rhombohedral KMg$_4$Sb$_3$ [R$\bar{3}$m, #166]; optB88-vdW; bulk modulus 30 GPa
monoclinic PtSSe [C2/m, #12]; DFT-LDA; volume 20.3 Å³ per atom
cubic CuMgScZn [F$\bar{4}$3m, #216]; optPBE-vdW; density of states within about 0.2 eV of the Fermi level 0.569 states/eV per atom; mean Fermi velocity 5.176 10⁵ m/s; shear modulus (Hill average) 39.48 GPa; Young's modulus (Hill average) 100.3 GPa; elastic constant C11 102.2 GPa; elastic constant C12 58.15 GPa
AlAu [P-6m2], 1 + 1 superlattice; WC; density of states within about 0.4 eV of the Fermi level 0.330 states/eV per atom
ZnSnAsSb [R3m]; GGA-PBEsol; volume 27.7 Å³ per atom
monoclinic FO$_3$SeY [P2$_1$/m, #11]; SCAN0; calculated smallest direct gap 6.516 eV
monoclinic ordered Sr$_{0.25}$Ca$_{0.75}$AuAs [C2/m, #12]; GGA-PBEsol; shear modulus (Hill average) 32.98 GPa; Young's modulus (Hill average) 85.06 GPa; highest zone-centre vibration of the computed cell 212.8 cm⁻¹; Poisson's ratio (Hill average) 0.290; longitudinal speed of sound in a polycrystal 3.726 km/s; transverse speed of sound in a polycrystal 2.027 km/s
rhombohedral CoNiO$_2$ [R$\bar{3}$m, #166], +1.2% biaxial strain in the (0001) plane; r²SCAN; density of states within about 0.2 eV of the Fermi level 0.204 states/eV per atom; mean Fermi velocity 4.080 10⁵ m/s; energy relative to the unstrained cell 2.984 meV/atom; mean in-plane stress, positive in tension 4.151 GPa
Na4BaP2 [R-3m]; GGA-PBEsol; volume 24.8 Å³ per atom
MgCuZn3O5 [Imm2]; SevenNet-l3i5 (machine-learned potential) (remark: without LO-TO splitting); highest zone-center phonon 532 cm⁻¹
trigonal Ge$_2$Se$_5$Sn$_4$Te [P3m1, #156], -1.5% biaxial strain in the (11-20) plane; r²SCAN (remark: without LO-TO splitting); highest zone-center phonon 181 cm⁻¹
Hg3Al3Sb3SO2 [Cm]; r²SCAN (remark: without LO-TO splitting); highest zone-center phonon 810 cm⁻¹
cubic La$_3$OSn [Pm$\bar{3}$m, #221]; r²SCAN; electron-phonon coupling constant λ 0.771; electrons' mean free path at 300 K 2.743 nm
cubic PtTi$_3$ [Pm$\bar{3}$n, #223], -2% biaxial strain in the (111) plane; GGA-PBEsol; density of states within about 0.2 eV of the Fermi level 1.163 states/eV per atom; energy relative to the unstrained cell 9.849 meV/atom; mean in-plane stress, positive in tension -5.459 GPa
monoclinic ordered SnS$_{0.25}$Se$_{0.5}$Te$_{0.25}$ [C2/m, #12]; HSE; volume 27.7 Å³ per atom
MoSi2-type Ti2Pd [I4/mmm]; r²SCAN; lattice constant a 3.103 Å; lattice constant c 9.926 Å; density 7.025 g/cm³; mean distance to the nearest neighbour 2.732 Å; vs measured: a = 3.095 Å (MoSi2 type)